First-principles data

rhombohedral InMg2O6Sb (R3), temperature: 300 by Boltzmann equation in PET-MAD, on a structure that the potential relaxed and DFT didn't => average lattice thermal conductivity at 300 K from the Boltzmann transport equation with a machine-learned potential 9.83 W m⁻¹ K⁻¹, κ_L along the highest-κ_L direction (BTE, MLIP, 300 K) 9.84 W m⁻¹ K⁻¹, smallest principal value of the MLIP-based BTE lattice thermal conductivity tensor at 300 K 9.79 W m⁻¹ K⁻¹, κ_L,max/κ_L,min at 300 K (MLIP, BTE) 1.01, average lattice thermal conductivity without isotope scattering at 300 K from the Boltzmann transport equation with a machine-learned interatomic potential 9.89 W m⁻¹ K⁻¹, MLIP-BTE average phonon linewidth normalized by frequency at 300 K 1.31 %
CrTiN2 (R-3m) by DFT (r2SCAN) => mass per unit volume 5.79 g/cm³, E_compound − E_competing phases 29 meV per atom, cohesive energy per atom 5.81 eV per atom, electronic DOS g(E_F) 0.25 per eV per atom
calcium metagermanate perovskite (Pnma) by hybrid DFT (HSE06) => calculated smallest direct band-gap energy E_g,dir 3.93 eV, calculated band gap including spin-orbit coupling 3.85 eV
cubic Ge3Y4 (I-43d) by DFT (r2SCAN) => width of the hyperbolic energy window 0.00 eV, chroma C* 8, L* colour parameter 73, a* -1, yellowness (b*) 8, planar-surface α_s 51 %